First-principles data

hybrid DFT (HSE06) run on Au₂MoTa₃ (Amm2) (remark: doubtful: the cell and its end members may not have kept one structure) finished: excess enthalpy over a mechanical mixture of Fmmm Ta₂Au and Fmmm Mo₂Au = -45.81 meV per atom